Computed values

[HSE06 on r²SCAN geometries] amorphous 3:1:1 indium-gallium-zinc oxide, Ga atom (bonded to 4 O; 3.30 Å from the defect) at an O vacancy (charge +2; the missing O was bonded to 1 In, 1 Ga and 1 Zn; nearest metals In at 2.1 Å, Ga at 2.1 Å, Zn at 2.4 Å, In at 3.2 Å and Ga at 3.3 Å) (remark: such values missed their lab check; a learned potential made the glass): ⁷¹Ga quadrupole coupling C_Q (eQV_zz/h) = 15.1 MHz
[LAK on r²SCAN geometries] amorphous In-Ga-Zn oxide (In:Ga:Zn = 1:4:1), Ga atom (bonded to 4 O; 3.47 Å from the defect) at an O vacancy (charge +2; the missing O was bonded to 3 Ga; nearest metals Ga at 2.4 Å, Ga at 2.7 Å, Ga at 2.9 Å, Ga at 3.3 Å and Ga at 3.5 Å) (remark: such values missed their lab check; a learned potential made the glass): ⁷¹Ga quadrupole coupling C_Q (eQV_zz/h) = 13.2 MHz
[LAK on r²SCAN geometries] low-density amorphous InGaZnO4 (5.53 g/cm³), Ga atom (bonded to 4 O; 3.51 Å from the defect) at an O vacancy with one H 2.5 Å away (charge -1; as H on metal; the missing O was bonded to 4 In; the metals nearest to the vacant site are In at 1.9 Å, In at 2.0 Å, In at 2.5 Å, In at 2.7 Å and Ga at 3.6 Å) (remark: such values missed their lab check; a learned potential made the glass; metals trap two of the electrons, and in HSE06 such forms are almost never as stable as charge +1; includes a lasting rearrangement of the glass): ⁷¹Ga quadrupole coupling C_Q (eQV_zz/h) = -12.0 MHz
[LAK on r²SCAN geometries] amorphous ternary oxide containing gallium and zinc in a mole ratio of 2 to 1, Ga atom (bonded to 4 O; 3.39 Å from the defect) at interstitial H (charge -1; as a hydroxyl; nearest metals Zn at 2.3 Å, Ga at 2.5 Å, Ga at 3.1 Å, Zn at 3.4 Å and Ga at 3.4 Å) (remark: such values missed their lab check; a learned potential made the glass; metals trap two of the electrons): ⁷¹Ga quadrupole coupling C_Q (eQV_zz/h) = -16.5 MHz
[r²SCAN with semicore states] amorphous ternary oxide containing indium and gallium in a mole ratio of 3 to 1, Ga atom (bonded to 5 O at 1.87 to 2.04 Å), defect-free, quenched sample 7 (remark: such values missed their lab check; a learned potential made the glass): ⁷¹Ga quadrupole coupling C_Q (eQV_zz/h) = 23.6 MHz
[LAK on r²SCAN geometries] amorphous ternary oxide containing gallium and zinc in a mole ratio of 5 to 1, Ga atom (bonded to 4 O at 1.75 to 1.91 Å), defect-free, quenched sample 5 (remark: such values missed their lab check; a learned potential made the glass): ⁷¹Ga quadrupole coupling C_Q (eQV_zz/h) = -24.4 MHz
[DFT (r2SCAN)] amorphous ternary oxide containing gallium and zinc in a mole ratio of 1 to 1, Ga atom (bonded to 4 O; 3.89 Å from the defect) at an O vacancy (charge 0; the missing O was bonded to 1 Ga and 3 Zn; nearest metals Zn at 1.6 Å, Zn at 1.6 Å, Zn at 1.9 Å, Ga at 2.2 Å and Ga at 3.2 Å) (remark: such values missed their lab check; a learned potential made the glass): ⁷¹Ga quadrupole coupling C_Q (eQV_zz/h) = 19.1 MHz, electric-field-gradient (EFG) asymmetry η = 0.34
[DFT (r2SCAN)] amorphous 2:3:1 indium-gallium-zinc oxide, Ga atom (bonded to 4 O; 3.27 Å from the defect) at an O vacancy (charge +2; the missing O was bonded to 2 In and 2 Ga; nearest metals Ga at 2.1 Å, In at 2.3 Å, Ga at 2.4 Å, In at 2.7 Å and Ga at 3.3 Å) (remark: such values missed their lab check; a learned potential made the glass; the sign means little, as η is near 1): ⁷¹Ga quadrupole coupling C_Q (eQV_zz/h) = 18.2 MHz, electric-field-gradient (EFG) asymmetry η = 0.96